Calculated properties

alpha-cristobalite SiO2 (space group P41212) by r²SCAN -> energy difference ΔE with respect to the P6522 phase -13.71 meV/atom